Calculated properties

- beta-InSe, isolated sheet, 2 layers: r2SCAN+D3(BJ)-ATM+SOC VBM depth below vacuum 5.90 eV
- Sn3CGe2 [P3m1], (11-20) surface, 8.1 Å film: DFT (PBEsol) VBM depth below vacuum 4.37 eV
- rhombohedral SSeW [R3m, No. 160], isolated sheet, 2 layers: DFT (r2SCAN) (remark: doubtful) VBM depth below vacuum 4.50 eV
- Si [Ia-3], (110) surface, 7.1 Å film, hydrogen-capped: DFT (PBE) VBM depth below vacuum 4.71 eV